Crystal & Space group & Case & Method & Remark & Result \\
\hline
ordered GaSe0.75S0.25 & #156 & +2% equibiaxial strain in (0001) & DFT (LDA) & - & calculated Eg (direct) 0.310 eV \\
HfIn2SiO7 & #8 & keeping the In2GeSiO7 lattice & HSE06@PBE & - & calculated Eg (direct) 4.372 eV \\
W3Fe5 & #229 & - & PET-OMat-S (machine-learned potential) & - & average volume per atom 13.0 Å^3/atom \\
Ge2BiAsTe5 & #156 & P3m1 configuration, 40% heteroatomic pairs & DFT-PBE & doubtful: it includes the strain energy of another functional's geometry & ΔE relative to the P3m1 ordered structure (20% unlike pairs) 5.571 meV per atom \\